Simulation summary

DFT-HSE06 gives Al at the Si position (site 2 of 4) in orthorhombic Ge3Si2 [Imm2] (1-in-20 replacement) a substitution energy of 0.62 eV. MACE-MPA-0 (machine-learned potential) gives monoclinic Ga2Al3BSb2As4 [Cm] a Voigt–Reuss–Hill shear modulus of 28.59 GPa, an E_Hill of 74.82 GPa, a highest Γ-point phonon frequency of the simulation cell of 428.5 1/cm, a mixing energy relative to Ga2Al3BAs6 and Ga2Al3BSb6 in the Cm structure of 39.32 meV/atom, a Poisson's ratio (Voigt–Reuss–Hill average) of 0.308 and a calculated Vickers hardness (empirical relation) of 4.317 GPa. TASK gives the (100) surface of FeCoPd2 [I4/mmm] (7.5 Å film) an electron work function of 4.13 eV. SCAN+rVV10 gives O substituting for N (site 2 of 7) in YSc5AlN7 [Cm] (1 in 14) (remark: doubtful: it includes the strain energy of another functional's geometry) a substitution energy of -3.01 eV. HISS gives the (010) face of monoclinic InAl3As3Sb [Cm] (10.4 Å thin film) a calculated Eg (direct) of 1.897 eV. DFT-PBEsol gives orthorhombic AlIn2As3 [Cmc2_1] a volume of 26.2 Å3/atom. DFT-PBEsol predicts that a (110) film of MgAuSb (about 11 Å thick (on the ordered crystal's own axes), with Sn for the outermost Mg) has a mean nearest-neighbour (NN) spacing of 2.763 Å, a thickness d from the bottommost to the topmost atom of 9.646 Å and a nearest-neighbor distance between a substituted site and the rest of the film of 2.843 Å. DFT-PBEsol gives trigonal Y3As2Bi [P-3m1] a B0 of 75 GPa.